Simulation summary

According to r²SCAN+rVV10, NbBiScLiO6 [Pm, no. 6] (remark: doubtful: it includes the strain energy of another functional's geometry) has a LiBi2NbO6–LiSc2NbO6 mixing energy (Pm endmembers as reference) of -57.61 meV per atom.